First-principles data

Task: estimate the r²SCAN result for AlB4Y (Cmmm, No. 65).
Answer: shear modulus μ 160.5 GPa and elastic modulus (E) 372 GPa

Q: What does r²SCAN give for Al2Cs2O7Sb2 (P-3m1, No. 164)?
A: The shear modulus μ is 24 GPa and the elastic modulus (E) is 62 GPa.

Q: What does r²SCAN give for KTaO2(TeO3) (C2/m)?
A: The shear modulus μ is 26.4 GPa and the elastic modulus (E) is 62 GPa.

Task: estimate the r²SCAN result for Ag4Al3Cu2Li3 (I4/mmm, No. 139).
Answer: shear modulus μ 39 GPa and elastic modulus (E) 101 GPa